DFT results

| formula | space group | system | functional | result |
|---|---|---|---|---|
| BaRhIrAs2 | I-4m2 | 193Ir Mössbauer spectrum | DFT (r2SCAN) | electric quadrupole splitting at the iridium nucleus 0.31 mm/s; electric field gradient Vzz at Ir 2.01 ×10²¹ V/m²; (Vxx − Vyy)/Vzz at the Ir site 0.00 |
| ScPd₃Au₃ | #148 | recoil-free γ-ray resonance absorption by gold-197 | DFT (r2SCAN) | electric quadrupole splitting at the gold nucleus 1.15 mm/s; electric field gradient Vzz at Au 10.7 ×10²¹ V/m²; (Vxx − Vyy)/Vzz at the Au site 0.28 |
| Sr3AuGe3 | C2/m | 197Au Mössbauer spectrum | DFT (r2SCAN) | electric quadrupole splitting at the gold nucleus 4.55 mm/s; electric field gradient Vzz at Au 42.8 ×10²¹ V/m²; (Vxx − Vyy)/Vzz at the Au site 0.07 |
| YAuIn₂ | #139 | recoil-free γ-ray resonance absorption by gold-197 | DFT (r2SCAN) | electric quadrupole splitting at the gold nucleus -0.51 mm/s; electric field gradient Vzz at Au -4.78 ×10²¹ V/m²; (Vxx − Vyy)/Vzz at the Au site 0.00 |
| LaYNiIr | #38 | recoil-free γ-ray resonance absorption by iridium-193 | DFT (r2SCAN) | electric quadrupole splitting at the iridium nucleus -2.40 mm/s; electric field gradient Vzz at Ir -14.1 ×10²¹ V/m²; (Vxx − Vyy)/Vzz at the Ir site 0.82 |
| NaAuI₂ | #166 | recoil-free γ-ray resonance absorption by gold-197 | r²SCAN+rVV10 | electric quadrupole splitting at the gold nucleus -3.96 mm/s; electric field gradient Vzz at Au -37.4 ×10²¹ V/m²; (Vxx − Vyy)/Vzz at the Au site 0.00 |
| Au₂ZrSn | #123 | recoil-free γ-ray resonance absorption by gold-197 | DFT (r2SCAN) | electric quadrupole splitting at the gold nucleus 0.77 mm/s; electric field gradient Vzz at Au 6.83 ×10²¹ V/m²; (Vxx − Vyy)/Vzz at the Au site 0.65 |
| Ba₂AuZn₆Ga | #12 | recoil-free γ-ray resonance absorption by gold-197 | DFT (r2SCAN) | electric quadrupole splitting at the gold nucleus 1.00 mm/s; electric field gradient Vzz at Au 8.51 ×10²¹ V/m²; (Vxx − Vyy)/Vzz at the Au site 0.83 |
| PbAuAsO₄ | #13 | recoil-free γ-ray resonance absorption by gold-197 | DFT (r2SCAN) | electric quadrupole splitting at the gold nucleus -3.54 mm/s; electric field gradient Vzz at Au -29.4 ×10²¹ V/m²; (Vxx − Vyy)/Vzz at the Au site 0.93 |
| Fe₂AuAl | #99 | recoil-free γ-ray resonance absorption by gold-197 | DFT (r2SCAN) | electric quadrupole splitting at the gold nucleus -1.44 mm/s; electric field gradient Vzz at Au -13.6 ×10²¹ V/m²; (Vxx − Vyy)/Vzz at the Au site 0.00 |
| CaTa₂Ir₂ | #139 | recoil-free γ-ray resonance absorption by iridium-193 | DFT (r2SCAN) | electric quadrupole splitting at the iridium nucleus -3.94 mm/s; electric field gradient Vzz at Ir -25.5 ×10²¹ V/m²; (Vxx − Vyy)/Vzz at the Ir site 0.00 |
| BaAgAuIn | #160 | recoil-free γ-ray resonance absorption by gold-197 | DFT (r2SCAN) | electric quadrupole splitting at the gold nucleus 2.86 mm/s; electric field gradient Vzz at Au 26.9 ×10²¹ V/m²; (Vxx − Vyy)/Vzz at the Au site 0.00 |
| Ti₂Ir₂Au | #127 | recoil-free γ-ray resonance absorption by iridium-193 | DFT (r2SCAN) | electric quadrupole splitting at the iridium nucleus -0.52 mm/s; electric field gradient Vzz at Ir -3.19 ×10²¹ V/m²; (Vxx − Vyy)/Vzz at the Ir site 0.56 |
| Sr₆Ir(CN₂)₂N₃ | #18 | recoil-free γ-ray resonance absorption by iridium-193 | DFT (r2SCAN) | electric quadrupole splitting at the iridium nucleus -10.19 mm/s; electric field gradient Vzz at Ir -65.9 ×10²¹ V/m²; (Vxx − Vyy)/Vzz at the Ir site 0.12 |
| Sc₂NiIr₃ | #166 | recoil-free γ-ray resonance absorption by iridium-193 | DFT (r2SCAN) | electric quadrupole splitting at the iridium nucleus -4.03 mm/s; electric field gradient Vzz at Ir -24.8 ×10²¹ V/m²; (Vxx − Vyy)/Vzz at the Ir site 0.57 |
| Na2IrH2F8 | C2/m | 193Ir Mössbauer spectrum | DFT (r2SCAN) | electric quadrupole splitting at the iridium nucleus -5.52 mm/s; electric field gradient Vzz at Ir -35.8 ×10²¹ V/m²; (Vxx − Vyy)/Vzz at the Ir site 0.00 |